Computed values

With r2SCAN, we obtain for LaPtCu (space group P-6m2) a bare Drude plasma energy of 3.79 eV, a smallest principal Drude plasma energy ħω_p of 3.34 eV, a lowest plasmon frequency of 7.27 eV, an absorptance averaged over the solar spectrum in the opaque limit of 46 %, a luminous transmittance T_lum for a 10 nm thin film of 24 % and a bandwidth of hyperbolic dispersion of 0.00 eV.